First-principles data

the reaction Rh(MeCp)(chd)* → Rh(MeCp)* + chd* on Rh(100) (chd: 1,3-cyclohexadiene) was studied in harmonic transition-state theory on r2SCAN+rVV10//rev-vdW-DF2 (remark: the same calculation in rev-vdW-DF2 missed its lab check on barriers; a ligand is bound by another atom than usual; an adsorbate's ring lies on the surface, and has nearly left its metal; the path may rise further; only an estimate, as no saddle converged), where its log10 of the reverse rate constant in s⁻¹ at 300 °C, per site at unit coverages equals -18.1.

the reaction AlH3(N(CH3)3)* → AlH2(N(CH3)3)* + H* on Al/Cu-terminated θ-CuAl2(101) was studied in harmonic transition-state theory on RPBE//rev-vdW-DF2 (remark: the path may not begin at the reactant's pose; it probably has a faster way to split), where its log10 of the reverse rate constant in s⁻¹ at 300 °C, per site at unit coverages equals 7.4 and its common logarithm of the reaction probability per molecule striking the surface from the gas at 300 °C equals -3.8.

the dissociation of adsorbed SiH₃Cl into adsorbed SiH₂Cl and H on Mo-covered, Si-terminated tetragonal MoSi₂(112) (19.4 Mo nm⁻²) (1.24 nm² surface supercell) was studied in harmonic transition-state theory on RPBE//rev-vdW-DF2 (remark: an adsorbed state may be short-lived; the path may rise further; only an estimate, as no saddle converged), where its log10 of the reverse rate constant in s⁻¹ at 300 °C, per site at unit coverages equals -8.3.

the reaction SiH4* + Cl* → SiH3* + HCl* on Si-terminated TaSi2(10-12) precovered with 9.2 Cl per nm² (1.53 nm² cell) was studied in harmonic transition-state theory on r2SCAN+rVV10//rev-vdW-DF2 (remark: the same calculation in rev-vdW-DF2 missed its lab check on clean surfaces' barriers; the surface itself rearranges; the layer rearranges into a higher form than its reference, and a lower one may exist; the layer has a lower arrangement that the search missed; the barrier may be too high, as the path starts above the reactants' lowest state; may include a further rebuilding of the surface; the layer is metastable; only an estimate, as no saddle converged), where its log10 of the reverse rate constant in s⁻¹ at 300 °C, per site at unit coverages equals -13.6.

Hf(NH₃)Br₃* dissociation into HfBr₃* and NH₃* on the Hf/N-terminated HfN(100) surface was studied in harmonic transition-state theory on r2SCAN+rVV10//rev-vdW-DF2 (remark: the same calculation in rev-vdW-DF2 missed its lab check on barriers; a lower minimum than the products' lies just after the saddle), where its log10 of the reverse rate constant in s⁻¹ at 300 °C, per site at unit coverages equals 6.9.

the surface reaction CH₃CH₂OH* → CH₃CH₂O* + H* over Ru(0001) at a Me-amd coverage of 3.1 per nm² (1.59 nm² cell, Me-amd: N,N'-dimethylacetamidinate) was studied in harmonic transition-state theory on RPBE//rev-vdW-DF2, where its log10 of the reverse rate constant in s⁻¹ at 300 °C, per site at unit coverages equals 5.0.

the surface reaction HCOOH_ads → CHOH_ads + O_ads on Mo(110) with 5.3 × 10¹⁴ cm⁻² of preadsorbed I (1.12 nm² surface supercell) was studied in harmonic transition-state theory on RPBE//rev-vdW-DF2, where its log10 of the reverse rate constant in s⁻¹ at 300 °C, per site at unit coverages equals 3.5.

the reaction SiH3CH3* → SiH2CH3* + H* on Si-terminated IrSi(011) (axes b < a < c) precovered with 2.5 CH2CHCH2 per nm² (1.57 nm² surface supercell) was studied in harmonic transition-state theory on RPBE//rev-vdW-DF2, where its log10 of the reverse rate constant in s⁻¹ at 300 °C, per site at unit coverages equals -4.8.

the SiH₃CH₃* → SiH₂CH₃* + H* step on Co/Si-terminated CoSi(100) carrying 1.3 preadsorbed N,N'-diisopropylacetamidinate (iPr-amd) ligands per nm² (1.56 nm² cell, iPr-amd: N,N'-diisopropylacetamidinate) was studied in harmonic transition-state theory on RPBE//rev-vdW-DF2, where its log10 of the reverse rate constant in s⁻¹ at 300 °C, per site at unit coverages equals 8.1 and its log₁₀ of the reaction probability per gas-surface collision at 300 °C, without blocking by the layer equals -5.2.

Within harmonic transition-state theory on r2SCAN+rVV10//rev-vdW-DF2, the surface reaction Mo(NH)I(ads) → Mo(HI)N(ads) on Mo/N-terminated β-Mo₂N(001) (remark: the same calculation in rev-vdW-DF2 missed its lab check on barriers; a lower path, on which other bonds change too, may exist) is found to have a 300 °C reverse rate constant, log10(k/s⁻¹) of 5.0.

Within harmonic transition-state theory on RPBE//rev-vdW-DF2, the reaction Ru(acac)2(CO)2* → Ru(CH3C(O)CHC(CH2)O)(acac)(CO)2* + H* on Al/Ru-terminated RuAl(110) (acac: acetylacetonate) is found to have a log10 of the reverse rate constant in s⁻¹ at 300 °C, per site at unit coverages of 9.8 and a common logarithm of the reaction probability per molecule striking the surface from the gas at 300 °C of -10.7.

Within harmonic transition-state theory on RPBE//rev-vdW-DF2, the reaction Ir(Cp)* + O* → Ir(cyclo[CCHCHCHCH])* + OH* on Ir(211) (remark: an adsorbate's ring lies on the surface, and has nearly left its metal) is found to have a log10 of the reverse rate constant in s⁻¹ at 300 °C, per site at unit coverages of 5.5.

the reaction Al(CH3)3* → Al(CH3)2* + CH3* on Al/Ni-terminated NiAl(110) precovered with 3.0 (EtCp) per nm² (1.64 nm² cell) was studied in harmonic transition-state theory on optB88-vdW//rev-vdW-DF2 (remark: the same calculation in rev-vdW-DF2 missed its lab check on clean surfaces' barriers; the saddle has no imaginary mode on a rigid slab; the layer rearranges into a higher form than its reference, and a lower one may exist), where its log10 of the reverse rate constant in s⁻¹ at 300 °C, per site at unit coverages equals 13.1.

the reaction Si3H8* → SiH3SiH2SiH2* + H* on Si-terminated NbSi2(10-12) precovered with 16.9 Nb per nm² (1.53 nm² cell) was studied in harmonic transition-state theory on RPBE//rev-vdW-DF2 (remark: the surface itself rearranges; the layer rearranges into a lower form than its reference; an adsorbed state may be short-lived; the layer is metastable; no saddle, as the path falls straight to the products; may be too fast, as any rise to the separated fragments isn't counted; a reactant or product has no intact minimum; further bonds break past the saddle), where its log10 of the reverse rate constant in s⁻¹ at 300 °C, per site at unit coverages equals -5.8.

Within harmonic transition-state theory on RPBE//rev-vdW-DF2, the reaction Ni(CH2CHCH2)(Cp)* + H* → Ni(CH2CHCH2)* + CpH* on Ni/Si-terminated NiSi(010) (axes b < a < c) (remark: the saddle is only one stage's, and another may be higher; DFT didn't follow the whole path) is found to have a log10 of the reverse rate constant in s⁻¹ at 300 °C, per site at unit coverages of -9.8.

Within harmonic transition-state theory on rev-vdW-DF2, the reaction CH3* → CH2* + H* on Si-terminated PtSi(011) (axes b < a < c) precovered with 15.8 Si per nm² (1.58 nm² cell) (remark: this method missed its lab check on clean surfaces' barriers; the surface itself rearranges; the layer rearranges into a lower form than its reference; an adsorbed state may be short-lived; the barrier may be too high, as the path starts above the reactants' lowest state; the search may have missed a lower arrangement of the layer) is found to have a log10 of the reverse rate constant in s⁻¹ at 300 °C, per site at unit coverages of -4.1.

Within harmonic transition-state theory on RPBE//rev-vdW-DF2, the dissociation of adsorbed Si₃H₈ into adsorbed SiH₃SiH₂SiH₂ and H on the Cl-covered, Si-terminated Mo₃Si(110) surface (8.9 Cl nm⁻²) (1.35 nm² surface supercell) (remark: the surface itself rearranges; the layer rearranges into a higher form than its reference, and a lower one may exist; an adsorbed state may be short-lived; the barrier may be too high, as the path starts above the reactants' lowest state; the saddle has no imaginary mode on a rigid slab; the barrier may be too low, as DFT didn't follow the whole path) is found to have a log10 of the reverse rate constant in s⁻¹ at 300 °C, per site at unit coverages of 0.9.

Within harmonic transition-state theory on r2SCAN+rVV10//rev-vdW-DF2, Si₂H₆(ads) → SiH₃SiH₂(ads) + H(ads) on TiSi₂(111) (C54 phase, Si termination, I precoverage 5.9 nm⁻²) (1.36 nm² surface supercell) (remark: the same calculation in rev-vdW-DF2 missed its lab check on clean surfaces' barriers; the surface itself rearranges; the layer rearranges into a higher form than its reference, and a lower one may exist; the layer has a lower arrangement that the search missed) is found to have a log10 of the reverse rate constant in s⁻¹ at 300 °C, per site at unit coverages of 6.8.

the reaction Mo(CO)6* → Mo(CO)5* + CO* on Si-terminated Mo5Si3(110) was studied in harmonic transition-state theory on r2SCAN+rVV10//rev-vdW-DF2 (remark: the same calculation in rev-vdW-DF2 missed its lab check on barriers; a ligand is bound by another atom than usual), where its log10 of the reverse rate constant in s⁻¹ at 300 °C, per site at unit coverages equals -13.8.

Within harmonic transition-state theory on r2SCAN+rVV10//rev-vdW-DF2, the reaction NiCl2* + H* → NiCl* + HCl* on Ni-terminated δ-Ni2Si(100) (axes b < a < c) precovered with 11.5 H per nm² (1.05 nm² surface supercell) (remark: the same calculation in rev-vdW-DF2 missed its lab check on clean surfaces' barriers; an adsorbed state may be short-lived; the layer rearranges into a higher form than its reference, and a lower one may exist; the path's real top is probably higher; only an estimate, as no saddle converged) is found to have a log10 of the reverse rate constant in s⁻¹ at 300 °C, per site at unit coverages of 5.5.

the reaction Pt(MeCp)(CH3)3* + H* → Pt(MeCp)(CH3)2* + CH4* on Pt(111) was studied in harmonic transition-state theory on rev-vdW-DF2 (remark: this method missed its lab check on barriers; an adsorbate's ring lies on the surface, and has nearly left its metal), where its log10 of the reverse rate constant in s⁻¹ at 300 °C, per site at unit coverages equals -14.5.

the step SiHCl₃* → SiCl₃* + H* on Si-precovered CsCl-type RuSi(110) (Ru/Si termination, 14.4 Si nm⁻²) (0.97 nm² surface supercell) was studied in harmonic transition-state theory on rev-vdW-DF2 (remark: this method missed its lab check on clean surfaces' barriers; the surface itself rearranges), where its log10 of the reverse rate constant in s⁻¹ at 300 °C, per site at unit coverages equals 1.6.

the surface reaction between WCl₅* and AlH₃Cl* giving WHCl₅* and AlH₂Cl* on tungsten (110) was studied in harmonic transition-state theory on RPBE//rev-vdW-DF2 (remark: a pose with a barely broken bond is lower; the path's real top is probably higher; only an estimate, as no saddle converged), where its log10 of the reverse rate constant in s⁻¹ at 300 °C, per site at unit coverages equals 13.1.

surface decomposition of AlI₄* to AlI₃* + I* on the Al termination of Al₃Ti(110) was studied in harmonic transition-state theory on optB88-vdW//rev-vdW-DF2 (remark: the same calculation in rev-vdW-DF2 missed its lab check on barriers), where its log10 of the reverse rate constant in s⁻¹ at 300 °C, per site at unit coverages equals -0.6.